* CoCuZnGa (space group P4mm): r²SCAN plasma frequency ωp 5.18 eV, root mean square (RMS) electron velocity on the Fermi surface 6.12 ×10⁵ m/s, ρ0 × λ 12.2 ×10⁻¹⁶ Ω m², lowest plasma frequency ωp 4.67 eV, maximum plasma energy ħω_p 5.42 eV, ρλ product along the best axis 11.4 ×10⁻¹⁶ Ω m²
* Ca4PtAu3 (space group Pmm2): r²SCAN plasma frequency ωp 4.24 eV, root mean square (RMS) electron velocity on the Fermi surface 6.48 ×10⁵ m/s, ρ0 × λ 19.2 ×10⁻¹⁶ Ω m², lowest plasma frequency ωp 3.49 eV, maximum plasma energy ħω_p 5.25 eV, ρλ product along the best axis 13.1 ×10⁻¹⁶ Ω m²
* tetragonal GeRh2Y5 (space group I4/mcm): r²SCAN plasma frequency ωp 2.37 eV, root mean square (RMS) electron velocity on the Fermi surface 2.40 ×10⁵ m/s, ρ0 × λ 22.9 ×10⁻¹⁶ Ω m², lowest plasma frequency ωp 2.26 eV, maximum plasma energy ħω_p 2.59 eV, ρλ product along the best axis 19.0 ×10⁻¹⁶ Ω m²
* cubic N4TiW3 (space group Pm-3m): r²SCAN plasma frequency ωp 8.57 eV, root mean square (RMS) electron velocity on the Fermi surface 6.87 ×10⁵ m/s, ρ0 × λ 4.92 ×10⁻¹⁶ Ω m²
* tetragonal In2Pd9Sn (space group P4/mmm): r²SCAN plasma frequency ωp 4.14 eV, root mean square (RMS) electron velocity on the Fermi surface 3.88 ×10⁵ m/s, ρ0 × λ 13.2 ×10⁻¹⁶ Ω m², lowest plasma frequency ωp 3.70 eV, maximum plasma energy ħω_p 4.34 eV, ρλ product along the best axis 12.7 ×10⁻¹⁶ Ω m²
* rhombohedral Co8Hf3Ni (space group R3m): r²SCAN plasma frequency ωp 2.47 eV, root mean square (RMS) electron velocity on the Fermi surface 2.07 ×10⁵ m/s, ρ0 × λ 22.3 ×10⁻¹⁶ Ω m², lowest plasma frequency ωp 2.42 eV, maximum plasma energy ħω_p 2.49 eV, ρλ product along the best axis 21.3 ×10⁻¹⁶ Ω m²
* tetragonal Bi2CaIn (space group P4/mmm): r²SCAN+rVV10 plasma frequency ωp 6.64 eV, root mean square (RMS) electron velocity on the Fermi surface 11.1 ×10⁵ m/s, ρ0 × λ 13.1 ×10⁻¹⁶ Ω m², lowest plasma frequency ωp 5.05 eV, maximum plasma energy ħω_p 7.31 eV, ρλ product along the best axis 11.4 ×10⁻¹⁶ Ω m²
* orthorhombic In3LaNi3Y2 (space group Amm2): r²SCAN plasma frequency ωp 3.22 eV, root mean square (RMS) electron velocity on the Fermi surface 3.39 ×10⁵ m/s, ρ0 × λ 18.6 ×10⁻¹⁶ Ω m², lowest plasma frequency ωp 2.47 eV, maximum plasma energy ħω_p 4.06 eV, ρλ product along the best axis 12.1 ×10⁻¹⁶ Ω m²
* hexagonal LiLuSn (space group P63mc): r²SCAN plasma frequency ωp 2.10 eV, root mean square (RMS) electron velocity on the Fermi surface 4.50 ×10⁵ m/s, ρ0 × λ 53.2 ×10⁻¹⁶ Ω m², lowest plasma frequency ωp 1.84 eV, maximum plasma energy ħω_p 2.21 eV, ρλ product along the best axis 50.1 ×10⁻¹⁶ Ω m²
* tetragonal Ir5MgTa4 (space group P4/mmm): r²SCAN plasma frequency ωp 6.27 eV, root mean square (RMS) electron velocity on the Fermi surface 5.48 ×10⁵ m/s, ρ0 × λ 7.96 ×10⁻¹⁶ Ω m², lowest plasma frequency ωp 5.73 eV, maximum plasma energy ħω_p 6.53 eV, ρλ product along the best axis 7.01 ×10⁻¹⁶ Ω m²
* tetragonal AgAl2Ta (space group P4/mmm): r²SCAN plasma frequency ωp 4.29 eV, root mean square (RMS) electron velocity on the Fermi surface 6.72 ×10⁵ m/s, ρ0 × λ 18.9 ×10⁻¹⁶ Ω m², lowest plasma frequency ωp 4.01 eV, maximum plasma energy ħω_p 4.42 eV, ρλ product along the best axis 17.7 ×10⁻¹⁶ Ω m²
* tetragonal Ca2Ge2Sb (space group P4/mbm): r²SCAN+rVV10 plasma frequency ωp 3.88 eV, root mean square (RMS) electron velocity on the Fermi surface 8.19 ×10⁵ m/s, ρ0 × λ 28.2 ×10⁻¹⁶ Ω m², lowest plasma frequency ωp 3.72 eV, maximum plasma energy ħω_p 4.18 eV, ρλ product along the best axis 20.6 ×10⁻¹⁶ Ω m²
* orthorhombic LaP5Y4 (space group Immm): r²SCAN plasma frequency ωp 1.30 eV, root mean square (RMS) electron velocity on the Fermi surface 4.92 ×10⁵ m/s, ρ0 × λ 147 ×10⁻¹⁶ Ω m², lowest plasma frequency ωp 1.28 eV, maximum plasma energy ħω_p 1.32 eV, ρλ product along the best axis 143 ×10⁻¹⁶ Ω m²
* tetragonal Dy5Ir4Si10 (space group P4/mbm): r²SCAN plasma frequency ωp 2.92 eV, root mean square (RMS) electron velocity on the Fermi surface 4.09 ×10⁵ m/s, ρ0 × λ 25.2 ×10⁻¹⁶ Ω m², lowest plasma frequency ωp 2.07 eV, maximum plasma energy ħω_p 4.12 eV, ρλ product along the best axis 13.4 ×10⁻¹⁶ Ω m²
* rhombohedral O6PaSr3 (space group R-3): r²SCAN plasma frequency ωp 0.56 eV, root mean square (RMS) electron velocity on the Fermi surface 0.64 ×10⁵ m/s, ρ0 × λ 103 ×10⁻¹⁶ Ω m², lowest plasma frequency ωp 0.53 eV, maximum plasma energy ħω_p 0.58 eV, ρλ product along the best axis 99.8 ×10⁻¹⁶ Ω m²
* monoclinic MnScSi2Zr (space group C2/m): r²SCAN plasma frequency ωp 1.58 eV, root mean square (RMS) electron velocity on the Fermi surface 1.99 ×10⁵ m/s, ρ0 × λ 42.0 ×10⁻¹⁶ Ω m², lowest plasma frequency ωp 1.33 eV, maximum plasma energy ħω_p 1.93 eV, ρλ product along the best axis 28.1 ×10⁻¹⁶ Ω m²
* hexagonal Rh2SbTe (space group P-6m2): r²SCAN plasma frequency ωp 5.20 eV, root mean square (RMS) electron velocity on the Fermi surface 6.27 ×10⁵ m/s, ρ0 × λ 11.7 ×10⁻¹⁶ Ω m², lowest plasma frequency ωp 5.03 eV, maximum plasma energy ħω_p 5.53 eV, ρλ product along the best axis 10.9 ×10⁻¹⁶ Ω m²
* tetragonal GeNiZn (space group I4/mmm): r²SCAN plasma frequency ωp 6.07 eV, root mean square (RMS) electron velocity on the Fermi surface 7.45 ×10⁵ m/s, ρ0 × λ 10.3 ×10⁻¹⁶ Ω m², lowest plasma frequency ωp 5.57 eV, maximum plasma energy ħω_p 6.31 eV, ρλ product along the best axis 9.52 ×10⁻¹⁶ Ω m²
* Ni2Pt (space group C2/m): r²SCAN plasma frequency ωp 5.92 eV, root mean square (RMS) electron velocity on the Fermi surface 3.76 ×10⁵ m/s, ρ0 × λ 7.11 ×10⁻¹⁶ Ω m², lowest plasma frequency ωp 5.29 eV, maximum plasma energy ħω_p 6.56 eV, ρλ product along the best axis 5.84 ×10⁻¹⁶ Ω m²
* monoclinic Ag8SnZn2 (space group C2/m): r²SCAN plasma frequency ωp 6.14 eV, root mean square (RMS) electron velocity on the Fermi surface 10.3 ×10⁵ m/s, ρ0 × λ 14.1 ×10⁻¹⁶ Ω m², lowest plasma frequency ωp 6.00 eV, maximum plasma energy ħω_p 6.26 eV, ρλ product along the best axis 14.0 ×10⁻¹⁶ Ω m²
* K2PaTe3O12 (space group R-3m): r²SCAN plasma frequency ωp 1.99 eV, root mean square (RMS) electron velocity on the Fermi surface 5.40 ×10⁵ m/s, ρ0 × λ 66.9 ×10⁻¹⁶ Ω m², lowest plasma frequency ωp 0.33 eV, maximum plasma energy ħω_p 2.43 eV, ρλ product along the best axis 45.0 ×10⁻¹⁶ Ω m²
* tetragonal La5OSi3 (space group I4/mcm): r²SCAN plasma frequency ωp 1.72 eV, root mean square (RMS) electron velocity on the Fermi surface 2.08 ×10⁵ m/s, ρ0 × λ 39.5 ×10⁻¹⁶ Ω m², lowest plasma frequency ωp 1.18 eV, maximum plasma energy ħω_p 1.93 eV, ρλ product along the best axis 32.4 ×10⁻¹⁶ Ω m²
* tetragonal AuPtZr (space group I4mm): r²SCAN plasma frequency ωp 4.56 eV, root mean square (RMS) electron velocity on the Fermi surface 6.44 ×10⁵ m/s, ρ0 × λ 15.7 ×10⁻¹⁶ Ω m², lowest plasma frequency ωp 4.34 eV, maximum plasma energy ħω_p 4.67 eV, ρλ product along the best axis 15.5 ×10⁻¹⁶ Ω m²
* cubic BiPd7 (space group Fm-3m): r²SCAN plasma frequency ωp 2.87 eV, root mean square (RMS) electron velocity on the Fermi surface 1.97 ×10⁵ m/s, ρ0 × λ 13.8 ×10⁻¹⁶ Ω m²